DFT results

Crystal; Case; Functional; Remark; Shortest Ti-Si bond distance [angstrom]; d_max(Ti–Si) [angstrom]; Ti–N(ads) bond length [angstrom]
bare TiSi2 (001) substrate (C54 phase); "surface Ti atom (bonded to 8 Si, and to N of the adsorbate; 0.2 Å above the adsorbate-free surface's top heavy atom; one of 2 alike) beside intact adsorbed Hf(NEtMe)4, surface coverage 0.64 nm⁻²"; r2SCAN+rVV10; "the thin slab distorts; the surface is metastable, as it has a lower form"; 2.64; 3.02; 2.13